DFT results

1. wurtzite lithium bromide in P63mc, hexagonal, at 1.5 GPa: HSE06@PBE computed VBM–CBM gap 6.23 eV [lab value: LiBr (NaCl structure, Fm-3m) at ambient pressure: band gap 7.6 eV]
2. CsSbTe2 in R3m: DFT (PBEsol) (remark: without LO-TO splitting) highest Γ-point phonon frequency 151 cm-1
3. inverse perovskite Sr3GeO in Pnma, orthorhombic, (001) plane strained biaxially by +1.5%, remaining dimensions unchanged: r2SCAN meta-GGA electron effective mass 0.21 m₀
4. ScRbS2 in P63/mmc, hexagonal: DFT (PBEsol) formation enthalpy -1.77 eV per atom